Relaxed structures from a DFT study of Y on Al's site next to a vacancy of Al in AlN (P63mc)

They can include metastable forms, forms that only their symmetry keeps from distorting, and reference structures, such as a clean host or a free molecule. Many lattices were held, and may come from another functional. Learned potentials proposed many of the starting structures, and made any amorphous part.

A supercell with the defect (78 Al, 80 N and 1 Y atoms, charge -3), relaxed in r2SCAN:
159
Lattice="-12.4285 0 0 6.2142 -5.3817 9.9579 -1.5536 13.4542 0" pbc="T T T"
Al -12.405 1.782 0
Al -10.864 4.456 0.001
Al -12.416 7.15 0.008
Al -9.315 7.153 0.005
Al -10.877 9.883 0
Al -7.789 9.876 0
Al -6.248 12.564 0.005
N -1.794 -0.728 1.8
N -1.535 9.55 1.796
N -7.684 -0.892 1.9
N -4.687 -0.888 1.901
N -6.218 1.804 1.899
N -0.006 1.802 1.92
N -9.26 1.876 1.904
N -3.147 1.858 1.891
N -10.86 4.469 1.913
N -7.74 4.514 1.894
N -4.682 4.49 1.884
N -1.566 4.484 1.896
N -3.143 7.116 1.891
N 0.035 7.102 1.906
N -9.311 7.158 1.908
N -6.212 7.186 1.886
N -10.872 9.849 1.922
N -7.765 9.86 1.909
N -4.649 9.875 1.891
Y -1.396 11.74 1.966
N -10.547 -0.704 2.527
Al -7.775 0.888 2.487
Al -4.666 0.905 2.478
Al -1.602 0.959 2.486
Al -9.281 3.624 2.498
Al -6.217 3.586 2.49
Al -3.129 3.618 2.487
Al -0.009 3.596 2.487
Al -10.851 6.251 2.506
Al -7.749 6.29 2.499
Al -4.686 6.266 2.494
Al -1.56 6.273 2.48
Al -3.112 8.914 2.475
Al 0.027 8.892 2.49
Al -9.315 8.952 2.499
Al -6.203 8.972 2.488
Al -7.744 11.658 2.5
Al -4.688 11.686 2.484
Al -10.803 1.042 2.552
Al -10.721 11.647 2.557
N -6.176 -1.799 4.399
N -3.104 -1.79 4.381
N -0.021 -1.809 4.408
N -7.761 0.893 4.398
N -4.657 0.899 4.387
N -1.563 0.921 4.39
N -9.294 3.626 4.406
N -6.215 3.59 4.394
N -3.116 3.601 4.387
N -0.019 3.623 4.39
N -7.75 6.283 4.396
N -4.675 6.279 4.39
N -1.564 6.285 4.38
N 1.565 6.278 4.407
N -9.298 8.936 4.398
N -6.202 8.963 4.385
N -3.109 8.957 4.37
N 0.012 8.953 4.387
N -9.188 -1.87 4.472
N 1.554 1.054 4.469
Al 1.6 -0.871 4.63
Al -7.723 -0.905 5.017
Al -4.639 -0.899 4.988
Al -1.525 -0.903 4.954
Al -9.297 1.826 5.005
Al -6.211 1.791 4.978
Al -3.112 1.804 4.984
Al -0.019 1.83 5
Al -7.75 4.508 5.018
Al -4.666 4.494 4.992
Al -1.569 4.502 4.986
Al 1.554 4.483 4.981
Al -9.299 7.161 5.016
Al -6.213 7.182 5.032
Al -3.119 7.18 4.985
Al -0.007 7.172 4.98
Al 1.574 9.832 5.002
Al -7.753 9.86 4.987
Al -4.648 9.868 4.976
Al -1.551 9.886 4.953
N 1.57 -0.888 6.795
N -6.214 -3.59 6.865
N -3.097 -3.589 6.86
N 0 -3.603 6.867
N 3.101 -3.61 6.891
N -7.738 -0.892 6.906
N -4.651 -0.903 6.886
N -1.56 -0.886 6.867
N -6.206 1.783 6.874
N -3.114 1.799 6.881
N -0.021 1.812 6.895
N 3.13 1.798 6.889
N -7.761 4.49 6.916
N -4.664 4.48 6.866
N -1.568 4.49 6.883
N 1.543 4.478 6.872
N -9.315 7.166 6.913
N -6.23 7.171 6.918
N -3.118 7.18 6.865
N -0.017 7.169 6.868
Al 0.029 -1.781 7.385
Al 3.091 -1.782 7.408
Al 1.552 0.875 7.404
Al -6.2 -1.812 7.496
Al -3.093 -1.807 7.477
Al -7.759 0.896 7.481
Al -4.656 0.886 7.476
Al -1.56 0.894 7.467
Al -6.198 3.58 7.466
Al -3.123 3.596 7.492
Al -0.015 3.596 7.481
Al 3.097 3.583 7.466
Al -1.58 6.287 7.484
Al 1.536 6.275 7.458
Al -3.112 8.967 7.472
Al -0.01 8.964 7.468
Al 3.116 8.979 7.467
Al -7.752 6.286 7.636
Al -4.674 6.284 7.557
Al -6.208 8.965 7.553
N 4.642 -4.444 9.345
N -4.662 -4.289 9.345
N 0.003 -1.798 9.329
N 3.095 -1.779 9.338
N 1.532 0.879 9.332
N -6.192 3.536 9.343
N 3.039 3.515 9.339
N -4.516 6.172 9.347
N 1.465 6.27 9.332
N -1.55 -4.483 9.37
N 1.546 -4.479 9.371
N -6.235 -1.765 9.39
N -3.074 -1.764 9.37
N -4.652 0.874 9.372
N -1.547 0.895 9.366
N 4.655 0.899 9.379
N -3.098 3.541 9.385
N -0.015 3.592 9.374
N -1.546 6.282 9.369
N 4.445 6.146 9.484
Al -0.015 -3.584 9.946
Al 3.096 -3.565 9.943
Al -1.533 -0.896 9.943
Al 1.539 -0.903 9.926
Al 4.645 -0.898 9.948
Al 0.001 1.796 9.938
Al 3.074 1.755 9.948
Al 4.626 4.354 9.883
Al 1.547 4.492 9.944
Al 2.989 7.209 9.884
Al -3.127 -3.595 9.956
Al -3.148 7.157 9.957
